{"compound": "molybdenum impurity at the (10-11)[1-210] symmetric tilt boundary in hexagonal close-packed ruthenium", "system": "one solute atom per 0.66 nm²", "method": "r2SCAN meta-GGA", "remark": "this method missed its lab check", "segregation energy from a substitutional site in bulk Ru (negative if bound) (most stable site) [eV]": -0.23}